| Formula | Case | Theory | log10 of the H tracer diffusion coefficient (or its upper bound) at 600 K with 2% H vacancies, from MD with a universal interatomic potential [cm²/s] | log₁₀ of the MD-simulated 600 K H ionic conductivity σ (H vacancy fraction 2%, universal MLIP, may be an upper limit) [S/cm] | Activation energy for H diffusion with 2% H vacancies from MD with a universal potential [eV] |
|---|---|---|---|---|---|
| perovskite sodium magnesium hydride | element: H, temperature: 600, vacancies: 2 | PET-MAD, by classical dynamics | -5.98 | -0.78 | 0.24 |